Formula	Case	Functional	Remark	Result
amorphous mixed oxide of indium, gallium and zinc in the atomic proportions 10:1:1	In atom (bonded to 6 O; 3.68 Å from the defect) at an O vacancy holding one H (charge -1; as H on metal; the missing O was bonded to 3 In; nearest metals In at 1.8 Å, In at 2.2 Å, In at 2.2 Å, In at 2.9 Å and In at 3.6 Å)	DFT-r2SCAN	such values missed their lab check, which had only other elements; a learned potential made the glass; it may ionize in a larger cell; metals trap two of the electrons, and in HSE06 such forms are almost never as stable as charge +1	¹¹⁵In quadrupolar coupling constant C_Q -226 MHz; electric-field-gradient (EFG) asymmetry η 0.46
amorphous In-Ga-Zn oxide (In:Ga:Zn = 3:2:1)	In atom (bonded to 6 O; 3.51 Å from the defect) at an O vacancy holding two H (charge +2; as one H on metal and a hydroxyl; the missing O was bonded to 2 In and 2 Ga; nearest metals Ga at 1.7 Å, In at 2.3 Å, In at 2.4 Å, Ga at 2.6 Å and In at 3.5 Å)	DFT-r2SCAN	such values missed their lab check, which had only other elements; a learned potential made the glass	¹¹⁵In quadrupolar coupling constant C_Q 159 MHz; electric-field-gradient (EFG) asymmetry η 0.53
amorphous In-Zn oxide (In:Zn = 5:1)	In atom (bonded to 5 O at 2.07 to 2.32 Å), defect-free, quenched sample 6	HSE06 on r²SCAN geometries	such values missed their lab check, which had only other elements; a learned potential made the glass	¹¹⁵In quadrupolar coupling constant C_Q -264 MHz
a-InZnO (In:Zn = 2:1)	In atom (bonded to 5 O at 2.04 to 2.17 Å) (the higher in coupling of 2 such), no defects, quench #6	HSE06 on r²SCAN geometries	such values missed their lab check, which had only other elements; a learned potential made the glass	¹¹⁵In quadrupolar coupling constant C_Q 125 MHz
a-InZnO (In:Zn = 1:2)	In atom (bonded to 6 O; 2.58 Å from the defect) at interstitial H (charge +1; as a hydroxyl; nearest metals Zn at 2.2 Å, Zn at 2.5 Å, In at 2.6 Å, In at 2.6 Å and In at 2.8 Å)	HSE06 on r²SCAN geometries	such values missed their lab check, which had only other elements; a learned potential made the glass	¹¹⁵In quadrupolar coupling constant C_Q -68 MHz
a-InGaO (In:Ga = 3:1)	In atom (bonded to 6 O at 2.11 to 2.30 Å), no defects, quench #8	DFT-r2SCAN	such values missed their lab check, which had only other elements; a learned potential made the glass	¹¹⁵In quadrupolar coupling constant C_Q -131 MHz; electric-field-gradient (EFG) asymmetry η 0.56
amorphous mixed oxide of indium, gallium and zinc in the atomic proportions 4:1:1	In atom (bonded to 5 O; 3.08 Å from the defect) at an O vacancy holding one H (charge +1; as H on metal; the missing O was bonded to 3 In; nearest metals In at 2.1 Å, In at 2.3 Å, In at 2.5 Å, In at 3.1 Å and In at 3.2 Å)	DFT-r2SCAN	such values missed their lab check, which had only other elements; a learned potential made the glass	¹¹⁵In quadrupolar coupling constant C_Q 327 MHz; electric-field-gradient (EFG) asymmetry η 0.45
a-InGaO (In:Ga = 2:1)	In atom (bonded to 6 O; 2.96 Å from the defect) at interstitial H (charge +1; as a hydroxyl; nearest metals In at 2.5 Å, In at 2.5 Å, In at 2.8 Å, In at 3.0 Å and In at 3.1 Å)	HSE06 on r²SCAN geometries	such values missed their lab check, which had only other elements; a learned potential made the glass	¹¹⁵In quadrupolar coupling constant C_Q -94 MHz